Compound	Symmetry	Method	Result
KS4Sn	P2_1/c	r2SCAN+rVV10	ΔE(VB1–VB2) 0.07 eV
AlInSr	C2/m	DFT (r2SCAN)	ΔH_f -0.45 eV per atom
Ag3Ba4Mg	Pmm2	DFT (r2SCAN)	modulus of rigidity 8.4 GPa; E 22.1 GPa; Poisson coefficient 0.32; crystallographic density D_x 4.84 g/cm^3; bulk modulus 19.6 GPa; A_U 0.49
CsCuPaS4	P2_1/m	r2SCAN+rVV10	magnitude of the Cu quadrupole coupling constant 24.1 MHz; maximum copper nuclear quadrupole resonance (NQR) frequency 13.5 MHz
Sr2CaPt4Zn3	P-4m2	DFT (r2SCAN)	Sr 4d partial density of states at the Fermi level per eV per Sr atom 0.40; Ca 3d partial density of states at the Fermi level per eV per Ca atom 0.34; Pt 5d partial density of states at the Fermi level per eV per Pt atom 0.14; Zn 3d partial density of states at the Fermi level per eV per Zn atom 0.008
Ca2PtIn8	P4/mmm	DFT (r2SCAN)	⟨q_Bader⟩(Ca) 1.29 e; ⟨q_Bader⟩(Pt) -1.35 e; ⟨q_Bader⟩(In) -0.15 e
F6TiU	Immm	r2SCAN+U shifted to the HSE06 gap	n (E ∥ a, λ = 589 nm) 0.10; n_b(589 nm) 0.01; c-axis refractive index at 589 nm 0.89
P2Se3 (diphosphorus triselenide)	P2_1/c	r2SCAN + spin-orbit coupling	spin-orbit-induced spin splitting in the valence band 0.00 meV; spin-splitting parameter α of the valence band 0.00 eV Å; spin-orbit-induced spin splitting in the conduction band 0.00 meV; spin-splitting parameter α of the conduction band 0.00 eV Å